Computed values

crystal; space group; theory; remark; result
hexagonal TaTi3CN3; P-6m2; r2SCAN; doubtful: it includes the strain energy of another functional's geometry; formation energy per atom -1.39 eV atom⁻¹
tetragonal MgY2ScAs; P4/mmm; HSE06; -; "C33 137.3 GPa; C44 26.70 GPa; Poisson's ratio ν_H in the Hill approximation 0.236; polycrystalline longitudinal elastic wave velocity v_l 5.434 km/s; transverse elastic wave velocity in the polycrystal 3.196 km/s; θ_D from elastic constants 339.9 K"